Simulation summary

r²SCAN+rVV10 gives a surface Mo atom (bonded to 10 Mo, and to Si of the adsorbate; 0.1 Å above the adsorbate-free surface's top heavy atom) beside the adsorbed product of the step SiH2* → SiH* + H* (earlier: SiH4 dissociates at its bond to H, then the fragment gives H to the face) on bare Mo(110) slab (coverage 0.89 × 10¹⁴ cm⁻²) (remark: the product may have lower forms) a minimum Mo–Mo bond length of 2.71 angstrom, a maximum Mo–Mo bond length of 3.16 angstrom and a Mo–Si(ads) bond length of 2.88 angstrom.